DFT results

crystal, symmetry, system, functional, remark, result
c-indium oxide, -, -, HSE06, -, on-site spring constant k_min of oxygen in the most compliant direction 9.1 eV/Å²; middle eigenvalue of the on-site force-constant matrix of O 10.1 eV/Å²; maximum principal value of the onsite force-constant tensor Φ_ii of the oxygen atom 16.7 eV/Å²
zinc blende gallium phosphide, F-43m, "O substitutional on P, charge state -1", HSE06, "from a small supercell, whose images affect the defect strongly", isotropic on-site force constant of O 2.5 eV/Å²